DFT results

At the DFT (r2SCAN) level, the (10-10) surface plane of HfRu3Ga2 (P-3m1) shows an E_surf of 2.4 J/m^2. According to r2SCAN+rVV10, AgZnInSe3 (Cm) has a cell volume per atom of 26 A^3/atom. According to DFT (r2SCAN), ScNi3Ga2 (P6_3/mmc) has a calculated bandgap energy of 0.0 eV. At the G₀W₀@r2SCAN level, Ba2SiSe4 (P2_1/m) (start: r²SCAN) shows a lowest direct QP gap from one-shot GW starting from r2SCAN of 4.01 eV and a difference between the direct and fundamental band gaps (G0W0 from r2SCAN) of 0.00 eV. According to DFT (r2SCAN), the (102) surface of CuHg2AlSe4 (I-4) (remark: may be polar) has an E_surf of 0.4 J/m^2. At the hybrid DFT (HSE06) level, Ta4Nb7O24(PO4)F4 (Cmm2) shows a calculated bandgap energy of 3.4 eV. According to DFT (r2SCAN), Sr4Hf3GeO12 (P-1) has a net magnetization of 0.0 μB per atom. At the r2SCANh level, AgCu15Zn8Si8S32 (P1) shows a cell volume per atom of 18 A^3/atom. According to r2SCAN+rVV10, PbZrO4 (P2/c) has a cell volume per atom of 13 A^3/atom. According to r2SCAN+rVV10, MgCdTeS (R3m) has a net magnetization of 0.0 μB per atom. According to r2SCAN+rVV10, the (1 0 1) surface plane of ZrHg (P4/mmm) has an E_surf of 1.6 J/m^2. At the DFT (r2SCAN) level, La4GeSe3 (I4/mmm) shows a formation energy per atom of -2.0 eV per atom.